Computed values

With HSE12, we obtain for a slab model of the (110) surface of Zr5In3 (approximately 8 Å in thickness, {101}-oriented in the parent tetragonal frame, aluminum in place of the outermost indium) a D(E) averaged from about 0.2 eV below to about 0.2 eV above EF of 0.811 states/eV per atom.

Calculations on the (111) surface of RhNi3 (Pm-3m) (8.2 Å film) with r2SCAN+rVV10 (remark: doubtful) yield an E_vac − EF of 5.0 eV.

With DFT (PBEsol), we obtain for the (110) surface of NbVMo2 (Fm-3m) (4.4 Å film) an E_vac − EF of 4.5 eV.

With AM05, we obtain for a neutral hydrogen interstitial defect (H_i) in La2RhAl4Ge2 (C2/m, #12) (pure-element reservoirs, 36-atom supercell) (remark: doubtful: it includes the strain energy of another functional's geometry) a ΔEf of -0.7 eV.

With DFT-LDA, we obtain for the (110) surface of Ti2CrIr (Fm-3m) (8.6 Å film) (remark: doubtful: it includes the strain energy of another functional's geometry) a surface energy of 3.0 J m⁻².

Calculations on Pd3Ag2Sn (Cmmm, #65) with PET-OMat-S (machine-learned potential) yield a GH of 41.01 GPa, a Young's modulus E in the Hill approximation of 110.5 GPa, a Poisson's ratio (Voigt–Reuss–Hill average) of 0.348, a longitudinal wave velocity of the polycrystalline aggregate of 4.057 km s⁻¹, a polycrystalline transverse sound velocity of 1.961 km s⁻¹ and a Debye temperature ΘD from the average sound velocity of 255.4 K.

Calculations on the (10-10) surface of PbCdSe2 (P63mc) (3.7 Å film) with r2SCAN meta-GGA yield a valence band maximum below the vacuum level of 5.3 eV.

Calculations on Mg5RhCu4 (P4/mmm) with optB86b-vdW yield a D(E) averaged from about 0.4 eV below to about 0.4 eV above EF of 0.318 states/eV per atom.

With SOGGA, we obtain for the (001) surface of Ba2Sr2Ca3 (P-1) (17.4 Å film) (remark: doubtful: it includes the strain energy of another functional's geometry) a surface energy of 0.5 J m⁻².

With N12, we obtain for the (001) facet of Ca2AgGaN (P21/m, #11) (7.4 Å thin film) a D(E) averaged from about 0.2 eV below to about 0.2 eV above EF of 0.342 states/eV per atom.

Calculations on the (11-20) facet of TaCrAlC (P-6m2, #187) (4.5 Å thin film) with DFT (PBEsol) yield a surface energy of 2.8 J m⁻².

Calculations on ZrPdCuIn (F-43m, #216) with mTASK yield a D(E) averaged from about 0.4 eV below to about 0.4 eV above EF of 0.374 states/eV per atom.